First-principles data

Formula; Symmetry; System; Method; Remark; Result
Cu/Cu via interface, fcc (111) on both sides, with 12 S atoms/nm² at the interface; -; from bottom to top, no twist between close-packed directions, aligned leads; r2SCAN meta-GGA; "this method missed its lab check; an idealized interface; the parted faces rebuild"; work of separation (at the weakest cut) 0.66 J/m²
TiN(001)/amorphous HfO2/TiN(001) with an excess of 5.2 O atoms nm⁻²; -; "Hf atom (bonded to 8 O at 2.07 to 2.42 Å; 3.3 Å into the amorphous HfO2 from the electrode's outer plane) in a stack"; r2SCAN meta-GGA; "one small model of the interface; the stack has a lower, rebuilt form"; "Bader charge of Hf (ground state) 2.76 e; gain of electrons on the atom with a core hole (in the bands within about 1 eV of the Fermi level) 0.27"
A15 OsMo3; Pm-3n, cubic; crystal structure from r2SCAN; r2SCAN + Boltzmann transport with a constant relaxation time; "this method missed its lab check on Hall coefficients for a constant mean free path; the mean Hall coefficient's sign depends on the scattering that is assumed"; ordinary weak-field Hall coefficient at 295 K (negative if electron-like) -0.458 ×10⁻¹⁰ m³/C
the gas-phase dissociative ionization e⁻ + Ga(acac) → Ga + acac⁺ (rearranged) + 2 e⁻; -; acac: acetylacetonato; ωB97M-V//ωB97X-D3(BJ); not checked against measurements; thermochemical threshold energy at 0 K 12.57 eV
pristine rhodium (111) substrate; -; "C atom (in CHO2; bonded to 2 O, and to Rh of the surface) of reacted HCOOH (split into CHO2 (on Rh) and H (on Rh)), surface coverage 1.01 nm⁻²"; RPBE ΔSCF on r2SCAN+rVV10 geometries; "not checked against measurements; other products may be lower"; core-level C 1s binding-energy shift (relative to C bonded to H and 2 O in gaseous HCOOH, after adding the adsorbate-free surface's work function) -3.75 eV
polar orthorhombic (Pca21) HfO2 with N on 6.25% of the anion sites and compensating vacancies on 3.12% of the O sites; -; fully relaxed Hf32O58N4 supercell; HSE06 hybrid DFT; -; "mean static permittivity (at fixed strain) 23.7; static permittivity along the long axis a (at fixed strain) 19.6; static permittivity along b (at fixed strain) 24.3; static permittivity along the polar axis c (at fixed strain) 27.2"
hydroxylated α-Al2O3(0001) surface with 15.3 bridging OH groups per nm²; -; "surface O atom (bonded to H, and to Sn of the adsorbate; 3.2 Å above the adsorbate-free surface's top heavy atom) beside reacted SnF4 (split into F3HOSn (with OH from the slab, on O) and F (on Al)), surface coverage 0.73 nm⁻²"; r2SCAN on r2SCAN+rVV10 geometries; other products may be lower; Bader charge of O (ground state) -1.19 e
NiCl2(10-14) plus one NiCl2 unit; -; reaction Ni(py)2* + 2 Cl* → NiCl2(py)2(g) (py = pyridine) at the added Ni atom (originally bonded to 4 Cl), 1.44 nm² surface cell; r2SCAN+rVV10; "not checked against measurements; a structure isn't fully relaxed; another spin state is close in energy"; desorption energy of the etch product 1.98 eV
non-crystalline HfO2 confined between the (001) faces of two Ti3AlC electrodes; -; "Al atom (bonded to 8 Ti at 2.65 to 2.92 Å; in the electrode's outer plane) in a stack"; r2SCAN ΔSCF; "atoms' shifts narrowly missed their lab check; one small model of the interface; the stack's own moments are left out"; core-level Al 2p binding energy (from the Fermi level, calibrated to one measured line) 71.75 eV
Mo; Im-3m; in compression along [111], other stresses relaxed; r2SCAN meta-GGA; past the first instability in r2SCAN; "strain energy (at 12% compressive strain) 303.3 meV/atom; strain energy (at 14% compressive strain) 443.7 meV/atom; strain energy (at 16% compressive strain) 621.9 meV/atom; strain energy (at 18% compressive strain) 840.9 meV/atom; strain energy (at 20% compressive strain) 1112.8 meV/atom; strain energy (at 22% compressive strain) 1453.9 meV/atom"
Ru(PF2)2(PF3) adsorbed on Ru(0001); -; -; rev-vdW-DF2; a ligand is bound by another atom than usual; "shortest bond from adsorbate Ru to surface Ru 2.65 Å; shortest bond from adsorbate P to surface Ru 2.17 Å; longest F-P bond length within the adsorbate 1.70 Å; Ru-F bond length within the adsorbate 2.25 Å; Ru-P bond length within the adsorbate 2.25 Å"
initially bare RuAl(110), after adsorbing 16.0 Cl per nm²; -; removal of one surface atom as AlCl3(g), 1.00 nm² cell; r2SCAN+rVV10; "not checked against measurements; a rebuilt layer, which a real surface needn't reach; an upper bound; r2SCAN+rVV10's magnetism here may be an artefact"; removal energy (at the easiest site found, with any ligands taken from the surface) 0.42 eV